| crystal | symmetry | system | method | remark | result |
|---|---|---|---|---|---|
| monoclinic (P21/c) Hf0.5Zr0.5O2 with Sc on 6.25% of the cation sites and Cl on 3.12% of the anion sites | - | stress-free, one quasi-random Hf15Zr15Sc2O62Cl2 cell | r2SCAN+rVV10 | - | density 7.748 g/cm³; effective polar phonon frequency 337 cm-1 |
| Ca/W co-substituted ZrO2 (monoclinic, P21/c) with cation fractions of 3.12% and 3.12%, respectively | - | stress-free, Zr30CaWO64 SQS supercell, one configuration | r2SCAN+rVV10 | - | density 5.908 g/cm³; effective polar phonon frequency 343 cm-1 |
| solid La(thd)3(bipy) | - | molecular crystal, space group P-1, 2 formula units per primitive cell, hypothetical packing copied from the Dy analogue | rev-vdW-DF2 | - | density 1.299 g/cm³; lowest optical phonon wavenumber at Γ 27 cm-1 |
| chromium-doped wurtzite GaN (16.7% of cation sites) | - | stress-free, Ga40Cr8N48 SQS supercell, one configuration | r2SCAN+rVV10 | - | density 5.900 g/cm³ |
| P42/nmc-phase ZrO2 with 3.12% Mg cation substitution, charge-compensated by vacancies on 1.56% of O sites, plus uncompensated vacancies on another 1.56% of O sites | - | stress-free, Zr31MgO62 SQS supercell, one configuration | r2SCAN+rVV10 | - | density 5.974 g/cm³; effective polar phonon frequency 218 cm-1 |
| La/V co-substituted ZrO2 (monoclinic, P21/c) with cation fractions of 3.12% and 3.12%, respectively | - | stress-free, Zr30LaVO64 SQS supercell, one configuration | r2SCAN+rVV10 | - | density 5.773 g/cm³; effective polar phonon frequency 330 cm-1 |
| amorphous oxide of indium, silicon and zinc, metal atomic ratio 3:1:2 | - | - | r2SCAN | a learned potential made the glass; this method missed its lab check | density 5.81 g/cm³ |
| amorphous Ru46W28N26 | - | - | r2SCAN | not checked against measurements; a learned potential made the glass | density 13.04 g/cm³; rough bulk modulus 260 GPa |
| cubic Ir | Fm-3m, No. 225 | random substitution of iridium by iodine, 5.8 per 100 lattice sites | PBEsol | - | density 21.5 g/cm³; volume change from the perfect crystal with as many sites (uncertain by 0.5 points or more) 3.3 % |
| solid Hf(C11H23N2)(C5Me5)(Me)2 (C11H23N2 has SMILES CCN=C([N-]C(C)(C)C)C(C)(C)C) | - | ordered model of a disordered molecular solid, space group P21/c, 4 formula units in the primitive cell, assumed isostructural with the zirconium analog | rev-vdW-DF2 | - | density 1.486 g/cm³; lattice constant along the unique axis 9.953 Å |
| solid Lu(C11H24N3)(C5H5)2 (C11H24N3 has SMILES CC(C)[N-]C(=NC(C)(C)C)NC(C)C) | - | molecular crystal, space group Pbca, 8 formula units per primitive cell, hypothetical packing copied from the Yb analogue | rev-vdW-DF2 | - | density 1.615 g/cm³; shortest lattice constant 10.796 Å; middle lattice constant 14.815 Å; longest lattice constant 25.892 Å |
| Na-doped tetragonal (P42/nmc) HfO2 with Na on 6.25% of cation sites and compensating vacancies on 4.69% of O sites | - | stress-free, Hf30Na2O61 SQS supercell, one configuration | r2SCAN+rVV10 | the tetragonal cell is distorted, and is tetragonal only on average | density 10.022 g/cm³; effective polar phonon frequency 262 cm-1 |
| Sr/Sn co-substituted wurtzite AlN with cation-site fractions of 25% Sr and 25% Sn | - | stress-free, Al24Sr12Sn12N48 SQS supercell, one configuration | r2SCAN+rVV10 | - | density 4.771 g/cm³ |
| orthorhombic NiSi (nickel monosilicide) | Pnma | randomly distributed F_Si substitutional defects, 12.0 defects per 100 lattice sites, i.e. 24% of the Si sublattice | PBEsol | the lattice partly rebuilt itself on relaxing; a cell changed shape, which a film might not allow; not fully relaxed | density 5.94 g/cm³; volume change from the perfect crystal with as many sites (uncertain by 0.5 points or more) -0.1 % |
| Si/Ce co-substituted Hf0.5Zr0.5O2 (monoclinic, P21/c) with cation fractions of 3.12% and 3.12%, respectively | - | stress-free, Hf15Zr15SiCeO64 SQS supercell, one configuration | r2SCAN+rVV10 | - | density 7.764 g/cm³; effective polar phonon frequency 347 cm-1 |
| solid Fe(C5Me5)(C11H11) (C11H11 has SMILES Cc1ccc(C)[c-]2cccc12) | - | molecular crystal, space group P21/c, 4 formula units per primitive cell | rev-vdW-DF2 | - | density 1.354 g/cm³; lattice constant along the unique axis 13.758 Å |
| VSi2 | P6222 | antisite disorder, long-range order parameter 0.76, where 1 is ordered and 0 random, begun with parallel moments | PBEsol | - | density 4.65 g/cm³; volume change from the perfect crystal with as many sites (uncertain by 0.5 points or more) 2.2 % |
| orthorhombic CaSi (calcium monosilicide) | Cmcm | randomly distributed Ca_Si substitutional defects, 6.2 defects per 100 lattice sites, i.e. 12% of the Si sublattice | PBEsol | many defects may have changed form on relaxing | density 2.34 g/cm³; volume change from the perfect crystal with as many sites (uncertain by 0.5 points or more) 7.2 % |
| CuAl2 | I4/mcm | randomly placed Mg atoms on Al sites, 2.9 per 100 lattice sites, or 4% of the Al sites | PBEsol | - | density 4.46 g/cm³; volume change from the perfect crystal with as many sites (uncertain by 0.5 points or more) 0.5 % |
| polar orthorhombic HfO2 (space group Pca2_1) with 12.5% of the cations replaced by La and 6.25% of the anions replaced by F | - | stress-free, Hf28La4O60F4 SQS supercell, one configuration | r2SCAN+rVV10 | - | density 9.818 g/cm³; effective polar phonon frequency 286 cm-1 |